Calculations on the pre-reaction complex of the gas-phase protolysis Ga(CH₃)(OH)₂ + H₂O → Ga(OH)₃ + CH₄ (spin-zero state) with PBE0-D3(BJ)//ωB97X-D3(BJ) (remark: not checked against measurements) yield an enthalpy at 298 K relative to the separated reactants of -48.8 kJ/mol.

With r2SCAN-D4//ωB97X-D3(BJ), we obtain for the prereaction complex for the ligand exchange MoH₃Cl(g) + AlH₃(g) → MoH₄(g) + AlH₂Cl(g) (triplet electronic state) (remark: not checked against measurements) an enthalpy at 298 K relative to the separated reactants of -169.4 kJ/mol.

Calculations on the post-reaction complex of the ligand exchange TaH(CH₃O)₄ + AlH₃ → TaH₂(CH₃O)₃ + AlH₂(CH₃O) in the gas phase (spin-zero state) with r2SCAN-D4//ωB97X-D3(BJ) (remark: not checked against measurements) yield an enthalpy at 298 K relative to the separated reactants of -158.7 kJ/mol.

With ωB97M-V//ωB97X-D3(BJ), we obtain for an intermediate in the gas-phase ligand-exchange reaction Ni(CH₃)Cl + Al(CH₃)₃ → Ni(CH₃)₂ + Al(CH₃)₂Cl (triplet electronic state, with both the bonds the reaction breaks and those it forms) (remark: not checked against measurements) an enthalpy at 298 K relative to the separated reactants of -122.8 kJ/mol.